Simulation summary

compound & space group & functional & result \\
\hline
HfZnP2 & P3m1 & DFT-HSE06 & volume 19.7 Å^3/atom \\
BeCaH₆Os & No. 160 & DFT-PBE & ρ 4.88 g cm⁻³; formation energy with respect to competing phases 94 meV atom⁻¹; atomization energy per atom 3.32 eV per atom \\